- otherwise clean Si(001)-2×1, reaction Cl* + H* → HCl(g) (recombinative desorption) at neighbouring atoms of two dimers in one row (Ge-Cl and Ge-H), 2.36 nm² cell: rev-vdW-DF2//r2SCAN+rVV10 (remark: not checked against measurements; a state with two lone dangling bonds may have a lower, spin-polarized form) reaction energy (to the separated products) 1.36 eV, reaction energy (to the adsorbed products, before desorption) 0.99 eV, desorption energy of the gaseous product 0.37 eV
- bare Cu(111), reaction HfCp(NMe2)3 → C11H22HfN3* + H* (by C-H scission; HfCp(NMe2)3 = (cyclopentadienyl)tris(dimethylamido)hafnium) at a full inhibitor layer of diethyl sulfide (bound by Et2S → C4H9S* + ½ H2; 2.7 per nm²), less one molecule per cell,, 1.48 nm² cell: optB88-vdW//r2SCAN+rVV10 (remark: not checked against measurements) reaction energy (from the separated reactants to the adsorbed products) -0.30 eV
- reaction Al(CH3CH(CH2)CH3)3* → Al(CH3CH(CH2)CH3)2* + CH3CH(CH2)CH3* on Al-terminated Al3Ta(110): rev-vdW-DF2 (remark: this method puts whole depositions too far uphill) reaction energy (each species adsorbed separately) -0.28 eV
- the reaction SiHI* → SiH* + I* on Si-terminated tetragonal WSi2(112): RPBE//rev-vdW-DF2 (remark: not checked against measurements) reaction energy (each species adsorbed separately) -0.34 eV
- reaction Al(C2H5)(MeCp)* → Al(MeCp)* + C2H5* on Al/Sc-terminated Al3Sc(111): r2SCAN+rVV10//rev-vdW-DF2 (remark: this method puts whole depositions too far uphill) reaction energy (each species adsorbed separately) -0.35 eV
- transfer of an hfac ligand from adsorbed AlH(hfac) to the Ru(0001) surface to leave adsorbed AlH, hfac: hexafluoroacetylacetonate: optB88-vdW//rev-vdW-DF2 (remark: this method puts whole depositions too far uphill) reaction energy (each species adsorbed separately) 1.10 eV
- CF2CCHCCF* → CCCHCCF2* + F* on the Al-terminated θ-CuAl2(001) surface: r2SCAN+rVV10//rev-vdW-DF2 (remark: not checked against measurements) reaction energy (each species adsorbed separately) -2.16 eV
- amorphous SiCN:H dielectric whose H atomic fraction is 39% (represented by Si36N22C28H54), reaction Si-C + HBr → Si-Br + H-C of one molecule with one Si-C bond, at one 1.89 Å bond picked for a low transition state, with the attacked Si bonded to 1 H, 2 N and 1 C, and the leaving C to 1 H and 3 Si at angles of 99°, 112° and 124° to the bond: PBE0-D3(BJ) on r2SCAN+rVV10 geometries (remark: the same calculation in r2SCAN+rVV10 missed its lab check on reaction energies; the glass is a bond-switching model) reaction energy (from the free gas and the empty glass, negative if favourable) -0.88 eV
- Ta(CH3)2NCl2* decomposition to Ta(CH3)2Cl2* + N* on the N termination of ε-TaN(10-11): r2SCAN+rVV10//rev-vdW-DF2 (remark: this method puts whole depositions too far uphill) reaction energy (each species adsorbed separately) 0.42 eV
- amorphous SiO2 with 4.1 OH per nm², reaction O-[C3H9Si]* + MoO2Cl2 → O-MoOCl2(O[C3H9Si])* at a full inhibitor layer of (dimethylamino)trimethylsilane (bound by SiMe3(NMe2) + H* → SiC3H9* + C2H7N; 2.8 per nm²), 1.45 nm² cell: ωB97M-V//r2SCAN+rVV10 (remark: not checked against measurements; one patch of a glass that a learned potential made; the slab has a lower form) reaction energy (from the separated reactants to the adsorbed products) -0.29 eV
- a-Si3N4 with 4.3 NH2/nm² and 4.3 NH/nm², reaction Ru(dmbd)(CO)3 → Ru(dmbd)(CO)2* + CO (Ru(dmbd)(CO)3 = tricarbonyl(2,3-dimethylbutadiene)ruthenium) at a full inhibitor layer of butanal (bound by butanal → C4H8O*; 0.9 per nm²), in-plane cell area 1.16 nm²: rev-vdW-DF2//r2SCAN+rVV10 (remark: not checked against measurements; a spectator ligand has slipped on or left its metal; its edge-sharing tetrahedra may be unusually reactive; one patch of a glass that a learned potential made; the slab has a lower form) reaction energy (from the separated reactants to the separated products) 1.47 eV
- Pt(CH2)(ads) → Pt(ads) + CH2(ads) on PtSi(011) (Si termination, axis order b < a < c): rev-vdW-DF2 (remark: this method puts whole depositions too far uphill) reaction energy (each species adsorbed separately) 0.29 eV